Calculated properties

Formula & Symmetry & Theory & Result \\
\hline
KMo$_3$O$_{14}$P$_2$ & P2$_1$/m & r2SCAN+U & effective density of valence states at 300 K 5.3e+20 per cm³; distance to the next valence band of its spin 0.00 eV; distance to the valence top of the other spin 1.14 eV \\
NpI$_4$O$_{12}$ & P4$_2$/n & r2SCAN+rVV10 & energy above hull 6 meV/atom; cohesive energy 3.57 eV/atom; density 6.15 g/cm³; formation energy with spin-orbit coupling -0.918 eV/atom \\
Y11Ni4Zn9 & Cmmm & DFT (r2SCAN) & volume 20.9 Å³ per atom \\
AlAg$_3$Y$_4$ & P4/mmm & DFT (r2SCAN) & states at the Fermi level 0.65 per eV per atom \\
C$_3$H$_7$Br$_2$NO$_2$Pb & P2$_1$/c & r2SCAN+rVV10 shifted to the HSE06 gap & refractive index at 589 nm (perpendicular to the ab plane) 1.93; refractive index at 589 nm (along b) 1.96; refractive index at 589 nm (along a) 2.15 \\
YSrSb & I4/mmm & r2SCAN+rVV10 & volume 33.1 Å³ per atom \\
VCs$_3$Br$_7$ & P4/mbm & r2SCAN+U+rVV10 & site moments (V) 1.08 μB \\
C$_5$H$_{10}$N$_2$O$_7$P$_2$ & P$\bar{1}$ & r2SCAN+rVV10 & distance to the next valence band 0.07 eV \\
Sn$_5$Rh$_3$Dy$_2$ & Cmc2$_1$ & DFT (r2SCAN) & plasma frequency 3.19 eV; rms Fermi velocity 4.49 ×10⁵ m/s; resistivity times mean free path 23.2 ×10⁻¹⁶ Ω m²; lowest plasma frequency 1.42 eV; highest plasma frequency 4.85 eV; resistivity times mean free path along best axis 10.7 ×10⁻¹⁶ Ω m² \\
Ga$_2$ZnAg$_4$Mg$_2$ & C2/m & DFT (r2SCAN) & electrons per atom (filled shells, Ag 4d) 9.8; band centre from the Fermi level (filled shells, Ag 4d) -5.41 eV; electrons per atom (filled shells, Zn 3d) 10; band centre from the Fermi level (filled shells, Zn 3d) -7.81 eV; electrons per atom (filled shells, Ga 4s) 1.5; band centre from the Fermi level (filled shells, Ga 4s) -6.08 eV \\
In$_3$Pd$_{12}$Nb & P4/mmm & DFT (r2SCAN) & states at the Fermi level 0.35 per eV per atom \\
orthorhombic lead(II) oxide & - & r2SCAN+rVV10 & hole mass (along a) 2.8 m_e; hole mass (along b) 4.2 m_e; hole mass (along c) 6.0 m_e \\
Cu$_4$Pt$_3$ & Imm2 & DFT (r2SCAN) & plasma frequency 5.10 eV; rms Fermi velocity 4.78 ×10⁵ m/s; resistivity times mean free path 10.3 ×10⁻¹⁶ Ω m²; lowest plasma frequency 3.50 eV; highest plasma frequency 6.39 eV; resistivity times mean free path along best axis 6.38 ×10⁻¹⁶ Ω m² \\
ZrSc$_4$N$_5$ & Immm & DFT (r2SCAN) & elastic constant (C44) 177 GPa; elastic constant (C55) 168 GPa; elastic constant (C66) 177 GPa \\
PbSbO$_5$P & P$\bar{1}$ & DFT (r2SCAN) & electrons per atom (filled shells, Sb 5p) 1.5; band centre from the valence band top (filled shells, Sb 5p) -4.06 eV; electrons per atom (filled shells, P 3p) 1.0; band centre from the valence band top (filled shells, P 3p) -5.98 eV; electrons per atom (filled shells, O 2p) 5.0; band centre from the valence band top (filled shells, O 2p) -3.67 eV \\
MoB$_2$O$_6$ & C2 & DFT (r2SCAN) & field gradient Vzz (Mo) 4.31 ×10²¹ V/m²; field gradient's asymmetry (Mo) 0.33; quadrupole coupling size (Mo) 2.29 MHz; highest NQR line (Mo) 0.674 MHz; field gradient Vzz (B) -1.37 ×10²¹ V/m²; field gradient's asymmetry (B) 0.59 \\
Sc$_2$AcNa$_3$Te$_6$ & C2/m & r2SCAN+rVV10 & formation energy -1.46 eV per atom \\
ZrPbO$_4$ & I4$_1$/a & r2SCAN with spin–orbit coupling & valence spin splitting 0.00 meV; valence spin splitting coefficient α 0.00 eV Å; conduction spin splitting 0.00 meV; conduction spin splitting coefficient α 0.00 eV Å \\
Cu$_5$Pt$_5$B$_2$ & F$\bar{4}$3m & DFT (r2SCAN) & nearest neighbours (Pt–B) 2.16 Å; nearest neighbours (Cu–Cu) 2.49 Å \\
Mg4VO5 & I4/m & DFT (r2SCAN) & mean spins with what they induce (V) 2.96 μB \\
PtSrGe$_2$Si & I4mm & DFT (r2SCAN) & mean Bader charge (Sr) 1.41 e; mean Bader charge (Pt) -1.37 e; mean Bader charge (Ge) -0.03 e; mean Bader charge (Si) 0.02 e \\
HfP2S8 & P-4n2 & r2SCAN+rVV10 & cohesive energy with spin-orbit coupling 4.09 eV/atom \\
CuPt$_6$Fe$_3$ & P2$_1$/m & DFT (r2SCAN) & volume 14.2 Å³ per atom \\
NaBrO2 & P21/c & DFT (r2SCAN) & bulk over shear modulus 1.93; longitudinal sound speed 3.23 km/s; transverse sound speed 1.79 km/s; mean sound speed 2.00 km/s; Debye temperature 231 K; minimum lattice thermal conductivity 0.58 W/(m K) \\
GaCo$_2$MnN & P4/mmm & DFT (r2SCAN) & unscreened plasma energy of free electrons 3.63 eV; least unscreened plasma energy over polarisations 3.11 eV; lowest plasmon 7.71 eV; sunlight absorbed by an opaque piece 50 %; daylight through a 10 nm film 33 %; width of hyperbolic range 0.00 eV \\
ZnCu$_{16}$Sr$_2$ & R3m & DFT (r2SCAN) & mean Bader basin volume (Sr) 17.1 Å³; mean Bader basin volume (Cu) 13.9 Å³; mean Bader basin volume (Zn) 13.1 Å³ \\
PtRh$_2$Ni & P4mm & hybrid DFT (HSE06) & calculated band gap 0.00 eV \\
β-lithium vanadyl arsenate & - & r2SCAN+U & electrons per atom (filled shells, O 2p) 5.0; band centre from the valence band top (filled shells, O 2p) -3.83 eV \\
ordered Hf$_{1.5}$Ti$_{1.5}$Al & Pmmm & DFT (r2SCAN) & states at the Fermi level 0.86 per eV per atom \\
VNb$_6$Tl$_2$Cl$_{18}$ & R$\bar{3}$ & r2SCAN+U & electron mass (in the ab plane) 19 m_e; electron mass (along c) 21 m_e \\
Np$_2$SrN$_4$ & I4$_1$/amd & DFT (r2SCAN) & magnetisation 0.38 T \\
HgTl$_2$Br$_2$Cl$_2$ & C2/m & r2SCAN+rVV10 shifted to the HSE06 gap & refractive index at long wavelengths 2.18; electronic permittivity 4.76; refractive index at 589 nm 2.31; birefringence at long wavelengths 0.094; birefringence at 589 nm 0.132; onset of direct absorption at 1 per μm 2.81 eV \\